Formula, Space group, Case, Theory, Work function [eV]
AlPd, P2_13, "(001) slab, 7.4 Å slab", PBEsol, 4.51
TiB, Pnma, "(001) surface, 9.1 Å film", LDA, 3.90
CuZn, -, "(110) film, about 8 Å thick", PBE, 4.58
BiInNi2, Pmn2_1, "(100) slab, 6.1 Å slab", r2SCAN, 4.43